First-principles data

| crystal | space group | system | functional | remark | result | lab value |
|---|---|---|---|---|---|---|
| Y4Ir7Pb6 | #229 | - | r²SCAN | - | crystallographic density D_x 14.00 g/cm3; average nearest-neighbor distance 2.858 Å; a 8.873 Å; mean Pb-site bond distance (CN = 5) 2.774 Å | - |
| LiMgFeO3 | #44 | +0.75% uniaxial strain along [001] | HSE06 | - | net spin moment 0.00 μ_B/atom | - |
| FeCoPI | #25 | - | r2SCAN+rVV10 | - | volume per atom 18.6 Å^3/atom | - |
| GaB5P6 | #156 | +3% biaxial strain in the (10-10) plane, other dimensions held | GFN1-xTB (tight binding) | - | mean density of states in a window of roughly ±0.4 eV centred on E_F 0.114 states/eV per atom; E_strained − E_unstrained 24.86 meV per atom; half-trace of the in-plane stress tensor (compression negative) 8.860 GPa | - |
| ordered Zn0.2Cd0.8S0.8Se0.2 | #1 | - | HSE06 | - | volume per atom 24.9 Å^3/atom | - |
| C12H10Cl2ZnN2O4 | P-1 | +3% uniaxial strain along [100] | LDA | - | computed band-gap energy 2.26 eV | - |
| TcCuF6 | #148 | -0.75% biaxial strain in the (0001) plane | SevenNet-0 (machine-learned potential) | - | volume per atom 14.1 Å^3/atom | - |
| C10H6Tl2F4N4 | #12 | at 2 GPa | r2SCAN+D3(BJ) | - | volume per atom 11.0 Å^3/atom | - |
| ordered Sc0.25Ga0.25Al0.5N | #12 | - | HSE06 | - | mean Sc-site bond distance (CN = 6) 2.177 Å | - |
| Zr2SeS | P-3m1 | - | r2SCAN+rVV10 | - | volume per atom 18.7 Å^3/atom | - |
| SnSi2O6 | C2 | on the lattice of Si2GeO6 | PBEsol | - | minimum optical phonon frequency ω_min at the Γ point (imaginary modes negative) 120.5 cm⁻¹; mean electronic dielectric constant ε_∞ 2.967; directionally averaged long-wavelength refractive index 1.723 | - |
| Bi2ScSbTe6 | Pm | - | HSE06 | - | computed band-gap energy 1.02 eV | - |
| C5H4N2O3Se2 | #2 | - | HSE06+D3 | - | computed band-gap energy 3.15 eV | - |
| SrPbGeSe4 | #40 | - | MN12-SX | - | computed band-gap energy 2.01 eV | - |
| Ag2CdSiS2Se2 | #5 | - | r2SCAN+D3(BJ) | - | computed band-gap energy 1.07 eV | - |
| MgCuZn2O4 | #121 | at 2 GPa | PBEsol | - | net spin moment 0.12 μ_B/atom | - |
| diindium monoxide | #227 | - | HSE06 | - | crystallographic density D_x 2.265 g/cm3; average nearest-neighbor distance 2.445 Å; a 11.29 Å; mean In-site bond distance (CN = 2) 2.445 Å | In2O (phase not stated): density = 6.99 g/cm³ |
| LiAg2SbCl6 | #146 | - | PBEsol | - | formation energy -0.90 eV per atom | - |
| Pd5Cu4 | I4/mmm | +2% biaxial strain in the (100) plane | r²SCAN | - | c-axis length 3.774 Å; crystallographic density D_x 10.52 g/cm3; average nearest-neighbor distance 2.640 Å; minimum first-shell coordination distance d_min of Pd 2.616 Å; largest Pd–ligand distance in the first coordination shell 2.871 Å; out-of-plane strain normal to (100) -1.833 % | - |
| Cd3Al2P4 | #15 | - | PET-OMat-S (machine-learned potential) | - | formation energy -0.22 eV per atom | - |
| pyrite-type plumbic oxide | #205 | - | TM | - | computed band-gap energy 0.00 eV | PbO2 (β, P42/mnm): optical gap = 1.7 eV |
| CsKNaP | #164 | - | SevenNet-l3i5 (machine-learned potential) | - | minimum optical phonon frequency ω_min at the Γ point (imaginary modes negative) 41.96 cm⁻¹ | - |
| gallium(III) arsenate | #14 | - | PBEsol | - | transverse elastic wave velocity in the polycrystal 4.409 km s⁻¹; Debye characteristic temperature from elastic data 685.4 K | - |
| Nb2TaIrO8 | #44 | - | sX-LDA | - | computed band-gap energy 0.00 eV | - |
| Fe9Co2Mn | P4/mmm | - | SevenNet-0 (machine-learned potential) | - | bulk modulus B_0 240 GPa | - |
| V4W3 | #139 | - | N12 | - | mean density of states in a window of roughly ±0.2 eV centred on E_F 1.071 states/eV per atom | - |
| MnPdNi | C2/m | at 7.5 GPa | PBEsol+DMFT | - | computed band-gap energy 0.00 eV | - |
| PtGe3Ni2Si3 | #38 | - | BLYP | - | mean density of states in a window of roughly ±0.2 eV centred on E_F 0.394 states/eV per atom | - |
| Sc3InO | #221 | +0.5% uniaxial strain along [111] | LAK | - | volume per atom 18.3 Å^3/atom | - |
| ZrFeSi | P4/nmm | on the lattice of LuFeSi | optB88-vdW | - | mean density of states in a window of roughly ±0.2 eV centred on E_F 0.427 states/eV per atom | - |
| Ca2Co2O5 | #123 | - | PBEsol+DMFT | not the ground state | highest long-lived on-site d-electron moment in the paramagnetic (PM) phase 1.981 μ_B; largest instantaneous d-shell magnetic moment 2.323 μ_B; quasi-particle mass in units of the bare band mass 5.028 | - |
| BaAg2Si | #194 | - | r²SCAN | - | volume per atom 25.3 Å^3/atom | - |